ZrCp(NMe2)3 adsorbed on α-quartz SiO2(0001) with 9.7 geminal silanols per nm², adsorbed without dissociation, 0.70/nm²
functional: r2SCAN+rVV10
d_min(H···N) for O-H···N hydrogen bonds donated by the surface: 1.75 Å
maximum adsorption-induced Zr–N bond length change: 0.045 Å
maximum adsorption-induced Zr–C bond length change: -0.016 Å
maximum adsorption-induced C–N bond length change: 0.012 Å